At the r2SCAN+rVV10 level, the reaction Ru(tmm)(CO)3 → Ru(tmm)(CO)2* + CO* (Ru(tmm)(CO)3 = tricarbonyl(trimethylenemethane)ruthenium) at a full inhibitor layer of trimethoxy(propyl)silane (bound by Si(nPr)(OMe)3 → SiC5H13O2* + CH2O* + ½ H2; 2.0 per nm²), less one molecule per cell, on clean molybdenum (110) surface (lateral cell area: 1.54 nm²) (remark: the inhibitors move aside, over an unknown barrier) shows a QTAIM charge of the reacting Ru atom at the transition state of 0.39 e and a QTAIM charge of the reacting C atom at the transition state of 0.43 e.
According to r2SCAN meta-GGA, an In atom (bonded to 6 O; 3.74 Å from the defect) at an O vacancy (charge +2; the missing O was bonded to 2 In and 2 Zn; nearest metals In at 2.0 Å, Zn at 2.5 Å, In at 2.6 Å, Zn at 3.1 Å and Zn at 3.3 Å) in amorphous InGaZnO4 of low density (5.53 g/cm³) (remark: such values missed their lab check, which had only other elements; a learned potential made the glass; includes a lasting rearrangement of the glass) has a C_Q(¹¹⁵In) of 208 MHz and an asymmetry parameter η of the electric field gradient tensor of 0.39.
According to PBE0-D3(BJ)/SMD//B3LYP-D4, the Si(NH2)3-NH2 + H2O reaction in aqueous solution (H2PO4⁻-assisted Si–N cleavage, silicon nitride cluster model) (microsolvated by 3 extra waters, 1 mol/L etchant, associative route) (remark: this method missed its lab check; the change with temperature is unreliable; ωB97M-V's Si-N barriers are far below those from measured etch rates) has a log10 k (Eyring, per bond, k in s⁻¹, 80 °C, 1 M etchant) of 1.2 and a log10 k (Eyring, per bond, k in s⁻¹, 160 °C, 1 M etchant) of 3.3.
According to r2SCAN-D4//ωB97X-D3(BJ), the gas-phase DEA reaction CFBr2I + e⁻ → CFBrI⁻ + Br (remark: not checked against measurements) has a 0 K thermochemical threshold energy of -0.05 eV.